AlZr3N (space group Cmcm, #63), Pb substituting for Zr (14-fold site), x_Pb = 8.33% by GGA-PBEsol → density of states within about 0.4 eV of the Fermi energy 0.575 states/eV per atom
Al3Ni3Co (space group Imm2, #44) by HSE → net spin moment 0.33 μB per atom
ordered MgSn0.5Si0.5P2 (space group I-4, #82) by GGA-PBEsol → hole effective mass (harmonic mean over directions) 0.425 mₑ, Hill shear modulus 28.86 GPa, isotropic Young's modulus in the Voigt–Reuss–Hill (VRH) scheme 75.79 GPa, second-order elastic constant C11 99.75 GPa, second-order elastic constant C12 51.15 GPa
Hf2CSe (space group P63/mmc), (11-20) surface, 5.1 Å film by rev-vdW-DF2 (remark: doubtful: it includes the strain energy of another functional's geometry) → γ_surf 2.39 J/m^2
ordered Ga0.5Al0.5As0.5Sb0.5(010) surface (space group Cm, #8), 10.6 Å thick film by HSE → E_vac − E_F 4.48 eV
CaAs2(010) surface (space group Pnma, #62), 3.8 Å thick film by HSE → calculated band gap E_g 0.95 eV
Bi2BaLi4(10-11) surface (space group R-3m, #166), 12.4 Å thick film by SCAN+rVV10 → calculated E_g^dir 1.078 eV
HgCdBeS3(11-20) surface (space group P3m1, #156), 5.8 Å thick film by HSE → γ_surf 0.19 J/m^2